Calculations on LaZnGa (space group P63/mmc) with GGA-PBEsol yield a softest optical mode frequency at q = 0 (negative if unstable) of -121.7 1/cm.
With GGA-PBEsol, we obtain for Li2H4O2BrI (space group Pmm2) (uniaxially strained by +0.5% along [001]) a softest optical mode frequency at q = 0 (negative if unstable) of 45.62 1/cm, an average ε∞ of 3.287 and a long-wavelength index of refraction (isotropic average) of 1.813.
Calculations on WC-type NbN (space group P-6m2) (+3% shear strain between [11-20] and [1-100]) with SevenNet-l3i5 (machine-learned potential) yield a softest optical mode frequency at q = 0 (negative if unstable) of 433.2 1/cm.
Calculations on VAu7 (space group Fm-3m) (lattice fixed to that of VRh7) with GGA-PBEsol yield a softest optical mode frequency at q = 0 (negative if unstable) of 85.01 1/cm.
With r²SCAN, we obtain for rock salt zirconium carbide (space group Fm-3m) (+1.5% equibiaxial strain in (110)) a softest optical mode frequency at q = 0 (negative if unstable) of 363.5 1/cm.
Calculations on AgTl2GaF6 (space group P-3m1) with r²SCAN yield a softest optical mode frequency at q = 0 (negative if unstable) of 35.89 1/cm, an average ε∞ of 2.776, a long-wavelength index of refraction (isotropic average) of 1.666 and a birefringence n∥ − n⊥ relative to the optic axis of -0.031.
Calculations on SrSn2Te3 (space group P-3m1) with GGA-PBEsol yield a softest optical mode frequency at q = 0 (negative if unstable) of 49.92 1/cm.
Calculations on Sr5MgO6 (space group C2/m) (+1% biaxial strain in the (100) plane) with r2SCAN+D3(BJ)-ATM yield a softest optical mode frequency at q = 0 (negative if unstable) of -95.64 1/cm, an average ε∞ of 3.532 and a long-wavelength index of refraction (isotropic average) of 1.879.
With GGA-PBEsol, we obtain for zinc germanium phosphide (ZnGeP2) (space group P-4m2) (+2% equibiaxial strain in (001)) a softest optical mode frequency at q = 0 (negative if unstable) of 90.69 1/cm.
Calculations on BaSrBi2S5 (space group Cm) with GGA-PBEsol yield a softest optical mode frequency at q = 0 (negative if unstable) of 59.01 1/cm, an average ε∞ of 9.723 and a long-wavelength index of refraction (isotropic average) of 3.118.
Calculations on Ir2CoAl3 (space group P-3m1) with GGA-PBEsol yield a softest optical mode frequency at q = 0 (negative if unstable) of 144.2 1/cm, a basal-plane ρe-ph at 300 K of 4.659 μΩ·cm, a phonon resistivity ρph parallel to c at T = 300 K of 4.600 μΩ·cm, an electron-phonon coupling parameter of 0.097 and a mean free path of electrons at 300 K of 68.86 nm.
Calculations on K4GaBr5 (space group I4) with PET-OMat-S (machine-learned potential) yield a softest optical mode frequency at q = 0 (negative if unstable) of 40.07 1/cm.
Calculations on La3SnO (space group Pm-3m) with HSE yield a softest optical mode frequency at q = 0 (negative if unstable) of 92.98 1/cm.
With PET-OMat-S (machine-learned potential), we obtain for Pb5SSe4 (space group R3m) (lattice fixed to that of Hg5SSe4) a softest optical mode frequency at q = 0 (negative if unstable) of -40.83 1/cm.
Calculations on hexagonal magnesium boron nitride (-1.5% equibiaxial strain in (0001)) with GGA-PBEsol yield a softest optical mode frequency at q = 0 (negative if unstable) of 49.60 1/cm.
With r²SCAN, we obtain for RbC (space group P-62m) (lattice fixed to that of CsC) a softest optical mode frequency at q = 0 (negative if unstable) of 28.98 1/cm, an average ε∞ of 2.506, a long-wavelength index of refraction (isotropic average) of 1.583 and a birefringence n∥ − n⊥ relative to the optic axis of 0.082.
Calculations on YLaCu (space group Cmcm) with MACE-MPA-0 (machine-learned potential) (remark: doubtful: it relaxed to a cell whose proportions differ from the given one's by over 8%) yield a softest optical mode frequency at q = 0 (negative if unstable) of 50.90 1/cm.
With PET-OMat-S (machine-learned potential), we obtain for niobium digermanide (NbGe2) (space group I4/mmm) (lattice fixed to that of VGe2) a softest optical mode frequency at q = 0 (negative if unstable) of 190.9 1/cm.
Calculations on TiNb2Cr (space group P4/mmm) (lattice fixed to that of TiV2Cr) with r²SCAN yield a softest optical mode frequency at q = 0 (negative if unstable) of 135.5 1/cm.
Calculations on Au2AgZn (space group P4/mmm) with BLYP (remark: doubtful: the pseudopotential, basis or grid may have caused an error) yield a softest optical mode frequency at q = 0 (negative if unstable) of 64.21 1/cm.
With r²SCAN, we obtain for TlCu3O2 (space group P2) a softest optical mode frequency at q = 0 (negative if unstable) of 21.73 1/cm.
Calculations on HfNb2CN2 (space group Immm) with GGA-PBEsol yield a softest optical mode frequency at q = 0 (negative if unstable) of 47.99 1/cm.
With GGA-PBEsol, we obtain for Rb3Na2I5 (space group Immm) a softest optical mode frequency at q = 0 (negative if unstable) of 17.85 1/cm, an average ε∞ of 3.234 and a long-wavelength index of refraction (isotropic average) of 1.798.
With GGA-PBEsol, we obtain for GaAl3AsSb3 (space group P3m1) a softest optical mode frequency at q = 0 (negative if unstable) of 39.45 1/cm.